Calculated properties

## RuPtNi2Al2 (P4mm)
PET-OMat-S (machine-learned potential) results
ΔHf: -0.42 eV atom⁻¹

## hexagonal SrAg₃Ga₂ (P6/mmm), V_Sr[0], 36-atom cell, from the pure elements
DFT-HSE06 results
remark: doubtful: it includes the strain energy of another functional's geometry
energy of formation: 1.98 eV

## Ta11Nb (Cmmm), Pb substituting for Ta (site 2 of 5), 9.09% Pb
MN15-L results
DOS within ~0.4 eV of EF: 0.913 states/eV per atom

## tetragonal LiCu₂TaSe₄ (P4̄2m)
evGW@r²SCAN results
theoretical energy gap: 2.86 eV

## hexagonal ScSe (P6̄m2), (112̄0) face, 16.3 Å film
DFT-HSE06 results
theoretical energy gap: 0.00 eV

## rhombohedral Ta₃TiVC₅ (R3m), Vac_Ta[0] (site 2 of 3), 40-atom cell
DFT-r2SCAN results
mean radial shift ⟨Δr⟩ of the defect's first neighbours (negative if inward): 0.042 Å
maximum displacement of a host atom from its unrelaxed position: 0.161 Å

## cubic Ti₆CSb₂ (Fm3̄m), (101) face, 19.1 Å film
HISS results
work function Φ: 4.14 eV

## Mg2Cd3S5 (I-4m2)
PET-OMat-S (machine-learned potential) results
average volume per atom: 24.9 Å³ per atom

## triclinic Ba₂Se₃ (P1̄), (010) face, 9.8 Å film
DFT-r2SCAN results
ionization potential (IP): 3.90 eV

## Al4P3As (P3m1), (11-20) surface, 7.8 Å film
DFT-HSE06 results
theoretical energy gap: 2.57 eV

## Mn3Fe6PdNi2 (P4mm)
DFT-r2SCAN results
DOS within ~0.4 eV of EF: 0.637 states/eV per atom
spin polarization P close to the Fermi level: -52.35 %
largest on-site spin moment: 3.666 Bohr magnetons

## Li3BrI2 (Imm2), Te substituting for I, 1 in 18
DFT-r2SCAN results
net spin magnetisation per cell: 1 Bohr magnetons
largest on-site spin moment: 0.487 Bohr magnetons

## rhombohedral YSiO (R3̄m), (112̄0) face, 5.6 Å film
HISS results
ionization potential (IP): 3.57 eV

## tetragonal YTe₂ (P4/nmm)
DFT-HSE06 results
remark: doubtful: it includes the strain energy of another functional's geometry
ΔHf: -1.36 eV atom⁻¹

## NaCaLaF6 (P3), neutral F vacancy (next to 1 Ca, 8 F, 2 La and 1 Na), 27-atom cell, from the pure elements
WC results
remark: doubtful: it includes the strain energy of another functional's geometry
energy of formation: 6.45 eV

## trigonal SnGe₃C₂ (P3m1), (112̄0) face, 7.2 Å film
DFT-PBEsol results
theoretical energy gap: 0.00 eV